Simulation summary

We ran PBE on ordered PbHf0.5Ti0.5O3 (space group P4mm) (remark: doubtful: it includes the strain energy of another functional's geometry) and found that its energy relative to the Amm2 structure is -11.78 meV/atom. When cubic PZO (space group Pm-3m) is calculated with revPBE (remark: doubtful: it includes the strain energy of another functional's geometry), the energy relative to the Amm2 structure is 43.66 meV/atom. When rhombohedral BTO (space group R3m) is calculated with rigid-ion Morse (force field) (remark: doubtful), the energy relative to the Amm2 structure is -0.01 meV/atom. When barium titanium sulfide (space group P4mm) is calculated with LDA (remark: doubtful), the energy relative to the Amm2 structure is -1.75 meV/atom.